Calculated properties

Task: estimate the DFT-r2SCAN result for orthorhombic ZrNb3C4 [No. 65].
Answer: plasma frequency 5.84 eV, RMS Fermi velocity 6.76 ×10⁵ m/s, electrical resistivity times electron MFP 10.2 ×10⁻¹⁶ Ω m², ħω_p,min 5.77 eV, largest principal plasma frequency 5.89 eV and ρ × λ (best axis) 9.83 ×10⁻¹⁶ Ω m²

Q: What does DFT-r2SCAN give for tetragonal BeMnSe2 [No. 122]?
A: The m* of holes parallel to the (001) plane is 1.6 m₀ and the mh* along c is 2.4 m₀.

Q: What does r2SCAN+rVV10 give for monoclinic RbSb2F7 [No. 14]?
A: The B/G is 2.30, the P-wave velocity VP is 2.93 km s⁻¹, the S-wave velocity VS is 1.54 km s⁻¹, the average sound velocity is 1.72 km s⁻¹, the Debye temperature is 199 K and the minimum lattice thermal conductivity is 0.51 W m⁻¹ K⁻¹.

Q: What does r2SCAN shifted to the HSE06 gap give for orthorhombic BaTiOF4 [No. 57]?
A: The real part of the refractive index for E ∥ a at 589 nm is 1.70, the nb(589 nm) is 1.75 and the refractive index at 589 nm for light polarized along c is 1.82.

Q: What does DFT-r2SCAN give for PrCuCd [P-62m]?
A: The number of electrons in occupied 5d states per Pr atom is 2.6, the normalized first moment of the occupied Pr 5d projected density of states about EF is -1.83 eV, the number of electrons in occupied 3d states per Cu atom is 9.7, the normalized first moment of the occupied Cu 3d projected density of states about EF is -3.11 eV, the number of electrons in occupied 4d states per Cd atom is 9.9 and the normalized first moment of the occupied Cd 4d projected density of states about EF is -8.96 eV.

Task: estimate the r2SCAN+rVV10 result for monoclinic Y2Bi2O [No. 12].
Answer: elastic tensor component C44 42.5 GPa, elastic tensor component C55 21.1 GPa, elastic tensor component C66 35.4 GPa, elastic tensor component C15 -3.6 GPa, elastic tensor component C25 -15.6 GPa and elastic tensor component C35 -3.8 GPa

Task: estimate the DFT-r2SCAN result for tetragonal La2ScIr4Ge3 [No. 115].
Answer: shear elastic modulus 52.6 GPa, elastic modulus 141 GPa, Poisson ratio 0.34, theoretical density 11.3 g/cc, bulk modulus under hydrostatic loading 149 GPa and AU 0.08

Task: estimate the DFT-r2SCAN result for triclinic Li11Nb12O36 [No. 1].
Answer: number of electrons in occupied 4d states per Nb atom 2.5, normalized first moment of the occupied Nb 4d projected density of states about the VBM -3.41 eV, number of electrons in occupied 2p states per O atom 4.9 and normalized first moment of the occupied O 2p projected density of states about the VBM -2.00 eV

Q: What does DFT-r2SCAN give for tetragonal Y2Pt3AlSi4 [No. 115]?
A: The unscreened Drude plasma energy is 4.56 eV, the minimum unscreened plasma energy over polarizations is 2.94 eV, the lowest volume plasmon energy Ep is 17.77 eV, the percentage of solar radiation absorbed by an opaque slab is 46 %, the luminous transmittance T_lum for a 10 nm thin film is 30 % and the width of the energy range where the principal components of Re ε differ in sign is 0.00 eV.

Task: estimate the DFT-r2SCAN result for orthorhombic CrNi2Ru [No. 59].
Answer: worst-axis resistivity scaling figure of merit ρ0 × λ 18.6 ×10⁻¹⁶ Ω m²

Q: What does r2SCAN+rVV10 give for triclinic BaBi2F12 [No. 2]?
A: The effective mass of electrons in the layer plane is 1.0 m₀, the DOS effective mass md* of the conduction band is 0.96 m₀, the conduction band effective density of states Nc at 300 K is 2.3e+19 per cm³, the CB1–CB2 separation is 0.62 eV, the hole effective mass mh* is 23 m₀ and the hole effective mass parallel to the layers is 18 m₀.

Task: estimate the DFT-r2SCAN result for rhombohedral Ag2NiCr3Se8 [No. 166].
Answer: elastic tensor component C11 98.5 GPa, elastic tensor component C12 61.1 GPa, elastic tensor component C13 60.1 GPa, elastic tensor component C33 102 GPa, elastic tensor component C44 14.8 GPa and elastic tensor component C14 2.0 GPa